- CrZr2TaC4 (Cmmm), neutral C vacancy (V(C)) (next to 1 Cr, 1 Ta and 4 Zr), 32-atom supercell: HISS electronic density of states near the Fermi level (within about 0.4 eV) 0.106 states/eV per atom, spin polarization near the Fermi level -24.79 %, total spin magnetic moment of the cell 10.61 Bohr magnetons, largest atomic spin magnetic moment 2.786 Bohr magnetons
- Sc2Rh5ZnB2 (P4/mbm), N-for-B substitution (N(B)), substituted fraction x = 1/8: DFT (PBEsol) electronic density of states near the Fermi level (within about 0.4 eV) 0.357 states/eV per atom
- Fe6CSi2 (P-62m), In-for-Si substitution (In(Si)), substituted fraction x = 1/6: HSE06 hybrid DFT (remark: doubtful: the cells may be in different spin or electronic states, so their differences needn't come from the stated change) electronic density of states near the Fermi level (within about 0.4 eV) 0.305 states/eV per atom, spin polarization near the Fermi level 6.24 %, total spin magnetic moment of the cell 47.04 Bohr magnetons, largest atomic spin magnetic moment 2.903 Bohr magnetons
- MgZrCo4 (F-43m), Sn substituting for Mg, 1 in 4: vdW-DF-cx electronic density of states near the Fermi level (within about 0.4 eV) 1.291 states/eV per atom, spin polarization near the Fermi level -44.43 %, total spin magnetic moment of the cell 13.82 Bohr magnetons, largest atomic spin magnetic moment 0.991 Bohr magnetons
- LaYPdCu (F-43m), Ag-for-Cu substitution (Ag(Cu)), substituted fraction x = 1/8: r2SCAN meta-GGA electronic density of states near the Fermi level (within about 0.4 eV) 0.699 states/eV per atom
- Ge3Si3C2 (Pmm2), neutral Si vacancy (V(Si)) (site 2 of 3), 32-atom supercell: GFN1-xTB (tight binding) electronic density of states near the Fermi level (within about 0.4 eV) 0.191 states/eV per atom
- KAu2AsO4 (I-42m): DFT-LDA electronic density of states near the Fermi level (within about 0.4 eV) 0.213 states/eV per atom
- Ba8Bi5Te (I-4), neutral C interstitial defect (C(i)), 28-atom supercell: r2SCAN meta-GGA (remark: doubtful: the average over energy may be far from the value at the Fermi level itself, and can even change the other way) electronic density of states near the Fermi level (within about 0.4 eV) 0.369 states/eV per atom
- UNi4Sn (F-43m), Pb-for-Sn substitution (Pb(Sn)), substituted fraction x = 1/4: r2SCAN meta-GGA electronic density of states near the Fermi level (within about 0.4 eV) 0.962 states/eV per atom, spin polarization near the Fermi level 61.97 %, total spin magnetic moment of the cell 1.223 Bohr magnetons, largest atomic spin magnetic moment 1.774 Bohr magnetons
- Ti2V2GeSi (P4mm), W-for-vanadium substitution (W(V)), substituted fraction x = 1/8: DFT (PBEsol) electronic density of states near the Fermi level (within about 0.4 eV) 0.584 states/eV per atom
- B11 TiAg (P4/nmm): HSE06 hybrid DFT electronic density of states near the Fermi level (within about 0.4 eV) 0.307 states/eV per atom
- Zr6PtPd (Pm-3), Hf-for-Zr substitution (Hf(Zr)), substituted fraction x = 1/24: HSE06 hybrid DFT electronic density of states near the Fermi level (within about 0.4 eV) 0.807 states/eV per atom